Crystal; Space group; Case; Method; Result
Co3PdNi2; P3m1, trigonal; (11-20) surface plane, 3.8 Å slab; r2SCAN; surface formation energy 2.16 J/m²
SrNb2V2O11; Cm, monoclinic; Hf dopant on a vanadium site (Hf_V) (site 1 of 2), site fraction 1/4; BLYP+U; "total spin magnetic moment of the cell 1.001 Bohr magnetons; highest spin magnetic moment among all atomic sites 0.604 Bohr magnetons"